Within HSE12s, a film, in (100) orientation, of La₃Ir (about 11 Å thick, with Y for the outermost La) is found to have a mean density of states in a window of roughly ±0.2 eV centred on EF of 1.046 states/eV per atom.

Within TM, a film, in (100) orientation, of VTaC₂ (about 13 Å thick, with W for the outermost V) is found to have a mean density of states in a window of roughly ±0.2 eV centred on EF of 0.455 states/eV per atom.

Y₃PtIn₅ (space group P-62m) was studied in r2SCAN+SOC, where its mean density of states in a window of roughly ±0.2 eV centred on EF equals 0.262 states/eV per atom.

the Sc₃Rh₂PdGa₃ (10-10) surface (space group P-62m) (6.2 Å film) was studied in r²SCAN (remark: doubtful), where its mean density of states in a window of roughly ±0.2 eV centred on EF equals 0.649 states/eV per atom.